Computed values

ZnRh4Y5 in P4/mmm by DFT-r2SCAN → 4d orbital population per Y atom (occupied states) 2.1, occupied Y 4d band center relative to the Fermi level -2.36 eV, 4d orbital population per Rh atom (occupied states) 8.4, occupied Rh 4d band center relative to the Fermi level -2.47 eV, 3d orbital population per Zn atom (occupied states) 9.9, occupied Zn 3d band center relative to the Fermi level -7.30 eV
BiRbGe2Cl8 in P-1 by r²SCAN+rVV10 → 4p orbital population per Rb atom (occupied states) 6.0, band center ε_4p − E_VBM of occupied Rb states -9.38 eV, 6s orbital population per Bi atom (occupied states) 2.0, band center ε_6s − E_VBM of occupied Bi states -9.58 eV, 6p orbital population per Bi atom (occupied states) 1.8, 4s orbital population per Ge atom (occupied states) 1.9
vanadium(V) chloride (VCl5) in P-1 by r²SCAN+rVV10 → 3d orbital population per V atom (occupied states) 3.5, 3p orbital population per Cl atom (occupied states) 5.2, band center ε_3p − E_VBM of occupied Cl states -2.03 eV
PtSmGe in Pmmn by DFT-r2SCAN → 5d orbital population per Sm atom (occupied states) 2.1, occupied Sm 5d band center relative to the Fermi level -2.93 eV, 5d orbital population per Pt atom (occupied states) 9.0, occupied Pt 5d band center relative to the Fermi level -3.62 eV, 4s orbital population per Ge atom (occupied states) 1.4, occupied Ge 4s band center relative to the Fermi level -9.05 eV
AgBaAs2 in Cmcm by r²SCAN+rVV10 → 4p orbital population per As atom (occupied states) 4.0, occupied As 4p band center relative to the Fermi level -2.77 eV
C14H14N4O3 in P-1 by r²SCAN+rVV10 → 2p orbital population per C atom (occupied states) 2.8, band center ε_2p − E_VBM of occupied C states -5.36 eV, 1s orbital population per H atom (occupied states) 0.7, band center ε_1s − E_VBM of occupied H states -6.17 eV, 2p orbital population per O atom (occupied states) 4.4, band center ε_2p − E_VBM of occupied O states -4.75 eV
Cs4AsBr in C2/c by r²SCAN+rVV10 → 4p orbital population per Br atom (occupied states) 5.8, band center ε_4p − E_VBM of occupied Br states -4.26 eV
Tc8N in P-3m1 by DFT-r2SCAN → 4d orbital population per Tc atom (occupied states) 6.0, occupied Tc 4d band center relative to the Fermi level -2.80 eV, 2p orbital population per N atom (occupied states) 4.0, occupied N 2p band center relative to the Fermi level -7.25 eV